Computed values

- Ba2Rh4Ge5 in Cmcm: DFT (r2SCAN) electron occupation of the 4p subshell per germanium atom 2.9, EF-referenced center of mass of the occupied Ge 4p partial DOS -3.21 eV
- LaPtGa3 in I-4m2: DFT (r2SCAN) electron occupation of the 5d subshell per lanthanum atom 2.1, EF-referenced center of mass of the occupied La 5d partial DOS -2.33 eV, electron occupation of the 4f subshell per lanthanum atom 0.2, EF-referenced center of mass of the occupied La 4f partial DOS -1.78 eV, electron occupation of the 5d subshell per platinum atom 9.0, EF-referenced center of mass of the occupied Pt 5d partial DOS -3.22 eV
- RuAsTe in P2_1/c: DFT (r2SCAN) electron occupation of the 4d subshell per ruthenium atom 7.4, VBM-referenced center of mass of the occupied Ru 4d partial DOS -2.53 eV, electron occupation of the 4s subshell per arsenic atom 1.7, VBM-referenced center of mass of the occupied As 4s partial DOS -11.06 eV, electron occupation of the 4p subshell per arsenic atom 3.4, VBM-referenced center of mass of the occupied As 4p partial DOS -3.43 eV
- Nb3W(PO4)6 in R3: r²SCAN+U electron occupation of the 2p subshell per oxygen atom 5.0, VBM-referenced center of mass of the occupied O 2p partial DOS -5.46 eV
- Pd3B in Imm2: DFT (r2SCAN) electron occupation of the 4d subshell per palladium atom 9.2, EF-referenced center of mass of the occupied Pd 4d partial DOS -3.21 eV, electron occupation of the 2p subshell per boron atom 2.2, EF-referenced center of mass of the occupied B 2p partial DOS -4.99 eV
- KMnInF6 in P-31c: r²SCAN+U electron occupation of the 3p subshell per potassium atom 6.0, VBM-referenced center of mass of the occupied K 3p partial DOS -11.46 eV, electron occupation of the 3d subshell per manganese atom 5.1, VBM-referenced center of mass of the occupied Mn 3d partial DOS -1.56 eV, electron occupation of the 5s subshell per indium atom 0.4, VBM-referenced center of mass of the occupied In 5s partial DOS -6.37 eV
- CaRhPtGa2 in I-4m2: DFT (r2SCAN) electron occupation of the 4p subshell per gallium atom 2.4, EF-referenced center of mass of the occupied Ga 4p partial DOS -3.15 eV
- SrBiMnSbO6 in Pc: r²SCAN+U electron occupation of the 5s subshell per antimony atom 0.7, VBM-referenced center of mass of the occupied Sb 5s partial DOS -8.66 eV, electron occupation of the 5p subshell per antimony atom 1.1, VBM-referenced center of mass of the occupied Sb 5p partial DOS -5.51 eV, electron occupation of the 2p subshell per oxygen atom 5.1, VBM-referenced center of mass of the occupied O 2p partial DOS -3.20 eV